crystal, space group, system, method, remark, result
SrPb3Ti2O8, Amm2, -, GGA-PBEsol, doubtful, electron effective mass 0.64 m_e
Sn2TeSe6, -, "neutral Te-on-Sn antisite in a sheet, 27-atom cell", HISS, "doubtful: the step to a band edge, which was taken from another method's bands, may not hold here", ionization potential 6.13 eV